Simulation summary

| crystal | symmetry | system | theory | remark | result |
|---|---|---|---|---|---|
| CoPtSi | P4/nmm | - | SOGGA11 | - | electronic density of states near the Fermi level (within about 0.4 eV) 0.939 states/eV per atom |
| HfPtPd2 | P4/mmm, No. 123 | point defect Hf(Pt)⁰, 32-atom cell | optPBE-vdW | doubtful: the average over energy may be far from the value at the Fermi level itself, and can even change the other way | electronic density of states near the Fermi level (within about 0.4 eV) 0.354 states/eV per atom |
| HfSnS2Te2 | Cm, No. 8 | - | r2SCAN+SOC | - | electronic density of states near the Fermi level (within about 0.4 eV) 0.264 states/eV per atom |
| Ba2SrAg2 | P4/mbm, No. 127 | - | DFT (PBEsol) | - | electronic density of states near the Fermi level (within about 0.4 eV) 0.766 states/eV per atom |
| ordered Hf0.75Zr2.25O | R32, No. 155 | - | r2SCAN+D3(BJ) | - | electronic density of states near the Fermi level (within about 0.4 eV) 0.526 states/eV per atom |
| CaCuF5 | C2/c | Y substituting for Ca, 1 in 4 | DFT (PBEsol) | not the ground state; doubtful: the moment doesn't fit the electron count, so bands are partly filled on this k-mesh | electronic density of states near the Fermi level (within about 0.4 eV) 0.236 states/eV per atom; spin polarization near the Fermi level 17.69 %; net spin magnetisation per cell 6.449 μB; maximum site-projected spin moment 1.027 μB |
| Ru3Ta3Ni2 | P4mm, No. 99 | - | HSE06 hybrid DFT | - | electronic density of states near the Fermi level (within about 0.4 eV) 0.763 states/eV per atom |
| In2TeSe | R-3m | neutral In vacancy, 28-atom cell | SCAN+rVV10 | - | electronic density of states near the Fermi level (within about 0.4 eV) 0.395 states/eV per atom |
| Hf2Zr2Al3 | Cmmm | - | DFT-LDA | - | electronic density of states near the Fermi level (within about 0.4 eV) 0.583 states/eV per atom |
| ScNi2Au | P4/mmm, No. 123 | point defect V(Sc)⁰, 32-atom cell | HSE06 hybrid DFT | - | electronic density of states near the Fermi level (within about 0.4 eV) 0.247 states/eV per atom |
| MgNi2In4 | R-3m | Zn substituting for Ni, 1 in 8 | GAM | - | electronic density of states near the Fermi level (within about 0.4 eV) 0.507 states/eV per atom |
| ThSi2-type YSi2 | I41/amd | As substituting for Si, 1 in 20 | r2SCAN+SOC | - | electronic density of states near the Fermi level (within about 0.4 eV) 0.408 states/eV per atom |
| Ba5RhAu2 | Pbam, No. 55 | point defect V(Rh)⁰, 32-atom cell | HSE06 hybrid DFT | - | electronic density of states near the Fermi level (within about 0.4 eV) 0.648 states/eV per atom |
| AuCu3Zn4 | P4/mmm, No. 123 | point defect Sn(Zn), 1 in 16 | EV93 | - | electronic density of states near the Fermi level (within about 0.4 eV) 0.244 states/eV per atom |
| Zr4Mo4CN7 | Pm, No. 6 | point defect N(i)⁰, 32-atom cell | DFT (PBEsol) | - | electronic density of states near the Fermi level (within about 0.4 eV) 0.353 states/eV per atom |
| TiRh3 | P63/mmc, No. 194 | point defect Fe(Rh), 1 in 18 | r2SCAN meta-GGA | - | electronic density of states near the Fermi level (within about 0.4 eV) 0.795 states/eV per atom; spin polarization near the Fermi level 0.73 %; net spin magnetisation per cell 3.547 μB; maximum site-projected spin moment 3.253 μB |
| Mg3Sc2Ru | P4/mmm, No. 123 | point defect Cd(Mg) (next to 12 Mg), 1 in 27 | SOGGA | - | electronic density of states near the Fermi level (within about 0.4 eV) 0.461 states/eV per atom |
| HfTi4W | Cmmm | - | r2SCAN meta-GGA | - | electronic density of states near the Fermi level (within about 0.4 eV) 1.273 states/eV per atom; mixing energy relative to Ti5W and Hf5W in the Cmmm structure 3.700 meV atom⁻¹ |
| Ba2LaFe3O9 | P-3m1 | - | HSE06 hybrid DFT | - | electronic density of states near the Fermi level (within about 0.4 eV) 0.086 states/eV per atom; spin polarization near the Fermi level 99.98 %; maximum site-projected spin moment 3.909 μB |
| rock-salt ZrC | Fm-3m, No. 225 | point defect F(C), 1 in 16 | DFT (PBEsol) | - | electronic density of states near the Fermi level (within about 0.4 eV) 0.216 states/eV per atom |
| TiNi2Si6 | P-3m1, No. 164 | point defect Hf(Ti), 1 in 4 | SOGGA | - | electronic density of states near the Fermi level (within about 0.4 eV) 0.375 states/eV per atom |
| A15 V3Au | - | point defect Rh(V), 1 in 24 | r2SCAN+SOC | - | electronic density of states near the Fermi level (within about 0.4 eV) 1.256 states/eV per atom |
| 1T-ZrTe2 | P-3m1 | - | HSE06+D3(BJ) | - | electronic density of states near the Fermi level (within about 0.4 eV) 0.166 states/eV per atom |
| PtIn5 | I4/mcm, No. 140 | - | optPBE-vdW | - | electronic density of states near the Fermi level (within about 0.4 eV) 0.297 states/eV per atom |